Crystal & System & Theory & Remark & Result \\
\hline
a-InGaZnO (In:Ga:Zn = 4:1:1) & In atom (bonded to 6 O; 2.67 Å from the defect) at two interstitial H from a split H2 (charge 0; as one H on metal and a hydroxyl; the metals nearest to either H are In at 1.8 Å, In at 2.6 Å, In at 2.6 Å, In at 2.6 Å and In at 2.7 Å) & HSE06 on r2SCAN geometries & such values missed their lab check, which had only other elements; a learned potential made the glass & ¹¹⁵In NMR quadrupolar coupling parameter C_Q -175 MHz \\
a-InGaZnO (In:Ga:Zn = 2:1:3) & In atom (bonded to 6 O; 2.67 Å from the defect) at interstitial H (charge +1; as a hydroxyl; nearest metals Zn at 2.4 Å, Ga at 2.4 Å, In at 2.4 Å, Zn at 2.6 Å and In at 2.7 Å) & HSE06 on r2SCAN geometries & such values missed their lab check, which had only other elements; a learned potential made the glass; includes a lasting rearrangement of the glass & ¹¹⁵In NMR quadrupolar coupling parameter C_Q 232 MHz \\
In-Zn-O in the amorphous phase (In:Zn at. ratio 2:1) & In atom (bonded to 5 O; to 6 O without the defect; 2.39 Å from the defect) at an O vacancy (charge 0; the missing O was bonded to 4 In; nearest metals In at 1.7 Å, In at 2.4 Å, In at 2.5 Å, In at 2.8 Å and Zn at 3.7 Å) & DFT-r2SCAN & such values missed their lab check, which had only other elements; a learned potential made the glass; includes a lasting rearrangement of the glass & ¹¹⁵In NMR quadrupolar coupling parameter C_Q -71 MHz; ηQ 0.15 \\
In-Zn-O in the amorphous phase (In:Zn at. ratio 1:2) & In atom (bonded to 5 O; to 6 O without the defect; 2.51 Å from the defect) at an O vacancy holding one H (charge +1; as H on metal; the missing O was bonded to 3 In and 2 Zn; nearest metals Zn at 1.9 Å, In at 2.1 Å, In at 2.5 Å, In at 2.7 Å and Zn at 2.7 Å) & DFT-r2SCAN & such values missed their lab check, which had only other elements; a learned potential made the glass & ¹¹⁵In NMR quadrupolar coupling parameter C_Q -213 MHz; ηQ 0.86 \\
a-InGaZnO (In:Ga:Zn = 3:1:1) & In atom (with a share of the trapped electrons; neighbours O at 2.14, 2.14 and 2.17 Å; nearest metal Ga at 2.65 Å; 1.52 Å from the defect) at an O vacancy (charge 0; the missing O was bonded to 1 In and 2 Ga; nearest metals In at 1.5 Å, Ga at 1.6 Å, Ga at 2.4 Å, Zn at 2.7 Å and In at 3.4 Å) & HSE06 on r2SCAN geometries & such values missed their lab check, which had only other elements; a learned potential made the glass & ¹¹⁵In NMR quadrupolar coupling parameter C_Q -390 MHz; ηQ 0.71 \\
amorphous In-Ga-Zn oxide (In:Ga:Zn = 5:1:3) & In atom (with a share of the trapped electrons; neighbours O at 2.14, 2.21, 2.25, 2.35 and 2.48 Å; nearest metal In at 2.84 Å; 2.5 Å from the defect) at interstitial H (charge -1; as a hydroxyl; nearest metals In at 2.5 Å, In at 2.5 Å, Zn at 2.5 Å, In at 2.6 Å and In at 2.7 Å) & LAK on r2SCAN geometries & such values missed their lab check, which had only other elements; a learned potential made the glass; it may ionize in a larger cell; metals trap two of the electrons, and in HSE06 such forms are almost never as stable as charge +1; includes a lasting rearrangement of the glass & ¹¹⁵In NMR quadrupolar coupling parameter C_Q -155 MHz; ηQ 0.66 \\
amorphous In-Ga-Zn oxide (In:Ga:Zn = 2:3:1) & In atom (bonded to 6 O at 2.14 to 2.45 Å), defect-free, quenched sample 8 & HSE06 on r2SCAN geometries & such values missed their lab check, which had only other elements; a learned potential made the glass & ¹¹⁵In NMR quadrupolar coupling parameter C_Q 220 MHz \\
In-Ga-O in the amorphous phase (In:Ga at. ratio 3:1) & In atom (bonded to 6 O at 2.12 to 2.36 Å) (the lower in coupling of 2 such), defect-free quenched configuration #6 & DFT-r2SCAN & such values missed their lab check, which had only other elements; a learned potential made the glass & ¹¹⁵In NMR quadrupolar coupling parameter C_Q -152 MHz; ηQ 0.69 \\